Calculated properties

Task: estimate the HSE06 result for B on Si's site next to interstitial Cr in diamond cubic Si (Fd-3m) (charge 0, spin 5/2, about C3v symmetry, nucleus: Si with 1 B at 2.07 Å and 3 Si at 2.39 Å, 4.31 Å from the atom with the most spin) (remark: the isotropic part lacks core polarization).
Answer: ²⁹Si a_iso -4.46 MHz and axial component b of the ²⁹Si hyperfine tensor (A∥ = a + 2b) -0.09 MHz